Calculated properties

At the r2SCAN level, trigonal CaO6RuSc [P-31c] shows an E_f of -2.1 eV/atom.

According to r2SCAN, Zr8Sn2C3N3 [P-3m1] has an E_f of -1.3 eV/atom.

At the r2SCAN+rVV10 level, triclinic C10H12AgN7O3 [P-1] shows an E_f of -0.1 eV/atom.

According to r2SCAN, monoclinic BFe2Si2Y2 [C2/m] has an E_f of -0.6 eV/atom.

According to r2SCAN+rVV10, monoclinic Cs2NaP7 [P21/c] has an E_f of -0.5 eV/atom.

At the r2SCAN+rVV10 level, C6H15N3O7 [C2/c] shows an E_f of -0.5 eV/atom.

At the r2SCAN+rVV10 level, rhombohedral Br8Na3Tl3Zn [R-3m] shows an E_f of -1.3 eV/atom.

At the r2SCAN level, tetragonal Ga2La3Mg [P4/mmm] shows an E_f of -0.5 eV/atom.

At the r2SCAN+rVV10 level, triclinic C21H15NS2 [P-1] shows an E_f of 0.0 eV/atom.

At the r2SCAN+U level, orthorhombic Co2La3O12SrTi2 [C222] shows an E_f of -3.1 eV/atom.

According to r2SCAN, tetragonal Ca2IrLaSr [P4/mmm] has an E_f of -0.3 eV/atom.

At the r2SCAN level, La5IrGe2N [Cmc21] shows an E_f of -1.0 eV/atom.